Computed values

MgAg2Se4 (I41/a); WC (remark: doubtful: the average over energy may be far from the value at the Fermi level itself, and can even change the other way); density of states within about 0.4 eV of the Fermi level: 0.330 states/eV per atom
Ti2Mo2S5Te3 (P3m1); LDA; density of states within about 0.4 eV of the Fermi level: 0.485 states/eV per atom
Nb3WO6 (R3); HSE; density of states within about 0.4 eV of the Fermi level: 0.465 states/eV per atom
hexagonal V2N; r²SCAN; density of states within about 0.4 eV of the Fermi level: 0.576 states/eV per atom; highest zone-centre vibration of the computed cell: 672.3 cm⁻¹
ZrNbTi2Ge2 (I4mm); HISS; density of states within about 0.4 eV of the Fermi level: 0.556 states/eV per atom
La2AuZnAg2 (Cm); r²SCAN; density of states within about 0.4 eV of the Fermi level: 0.697 states/eV per atom; highest zone-centre vibration of the computed cell: 172.6 cm⁻¹
BaAuAgSn2 (F222); GGA-PBEsol; density of states within about 0.4 eV of the Fermi level: 0.396 states/eV per atom; highest zone-centre vibration of the computed cell: 165.7 cm⁻¹
Y3BiO (Pm-3m); MS-B86bl; density of states within about 0.4 eV of the Fermi level: 0.989 states/eV per atom
AgNi2Ga (P4/mmm); r²SCAN+rVV10; density of states within about 0.4 eV of the Fermi level: 0.480 states/eV per atom
PbGeSi4 (P3m1); r²SCAN; density of states within about 0.4 eV of the Fermi level: 0.123 states/eV per atom
TiMo2GaC2 (P63/mmc), using the TiMo2AlC2 cell parameters; GGA-PBEsol; density of states within about 0.4 eV of the Fermi level: 0.433 states/eV per atom
CaAg3Ga2 (Cmmm); r²SCAN; density of states within about 0.4 eV of the Fermi level: 0.335 states/eV per atom
VNi2Al3 (P4/mmm); GGA-PBEsol; density of states within about 0.4 eV of the Fermi level: 0.517 states/eV per atom
ZrTa2AlC2 (P63mc); r²SCAN; density of states within about 0.4 eV of the Fermi level: 0.286 states/eV per atom
Ca2Au2Ga (C2/m); r²SCAN-L; density of states within about 0.4 eV of the Fermi level: 0.466 states/eV per atom
Fe9Sn2Si (Immm); GGA-PBEsol; density of states within about 0.4 eV of the Fermi level: 0.862 states/eV per atom; spin polarisation near the Fermi level: -21.59 %; shear modulus (Hill average): 50.22 GPa; Young's modulus (Hill average): 137.1 GPa; highest zone-centre vibration of the computed cell: 355.1 cm⁻¹; largest spin moment on one atom: 2.603 μB
Ir4NiPd3Si4 (I-42m); GGA-PBEsol; density of states within about 0.4 eV of the Fermi level: 0.666 states/eV per atom; shear modulus (Hill average): 52.97 GPa; Young's modulus (Hill average): 147.2 GPa; elastic constant C11: 316.3 GPa; elastic constant C12: 132.9 GPa; elastic constant C13: 187.5 GPa
Ba2TaNbO6 (Fm-3m); rMS-RPBEl; density of states within about 0.4 eV of the Fermi level: 0.269 states/eV per atom; energy of mixing from BaNbO3 and BaTaO3 in the Pm-3m structure: -6.948 meV/atom
MnCdZnO3 (P-3m1); LDA (remark: not the ground state); density of states within about 0.4 eV of the Fermi level: 0.267 states/eV per atom; spin polarisation near the Fermi level: 92.17 %; largest spin moment on one atom: 4.334 μB
Hf3NbAl2 (C2/m); GGA-PBEsol; density of states within about 0.4 eV of the Fermi level: 0.796 states/eV per atom
SrMg2AuAg (Fmm2); rVV10; density of states within about 0.4 eV of the Fermi level: 0.507 states/eV per atom
PdGa (Pm-3m); LDA; density of states within about 0.4 eV of the Fermi level: 0.346 states/eV per atom
Sr8Co3Ru (Pm-3m); GGA-PBEsol; density of states within about 0.4 eV of the Fermi level: 1.860 states/eV per atom; spin polarisation near the Fermi level: -54.62 %; shear modulus (Hill average): 10.52 GPa; Young's modulus (Hill average): 26.80 GPa; elastic constant C11: 61.92 GPa; elastic constant C12: -1.28 GPa
CrMoSi4C6 (P3m1); r²SCAN; density of states within about 0.4 eV of the Fermi level: 0.199 states/eV per atom; spin polarisation near the Fermi level: 13.88 %; largest spin moment on one atom: 1.954 μB
Sc2CuAg2 (I4/mmm); LDA; density of states within about 0.4 eV of the Fermi level: 0.722 states/eV per atom
CdO (Fm-3m); LDA; density of states within about 0.4 eV of the Fermi level: 0.269 states/eV per atom
Mn2FeCoAl8 (I4/mmm); GGA-PBEsol; density of states within about 0.4 eV of the Fermi level: 0.542 states/eV per atom; spin polarisation near the Fermi level: -26.89 %; largest spin moment on one atom: 0.993 μB
MgHf2N (C2/m); GGA-PBEsol; density of states within about 0.4 eV of the Fermi level: 0.544 states/eV per atom; highest zone-centre vibration of the computed cell: 542.7 cm⁻¹
TaV3Pt4 (I4/mmm); AM05; density of states within about 0.4 eV of the Fermi level: 0.823 states/eV per atom
LaAuZn2Ga (F222); optB86b-vdW; density of states within about 0.4 eV of the Fermi level: 0.619 states/eV per atom
ZrTaSi (P4/nmm); r²SCAN; density of states within about 0.4 eV of the Fermi level: 0.435 states/eV per atom; highest zone-centre vibration of the computed cell: 355.3 cm⁻¹
W2S3Se (Imm2); GGA-PBEsol; density of states within about 0.4 eV of the Fermi level: 0.462 states/eV per atom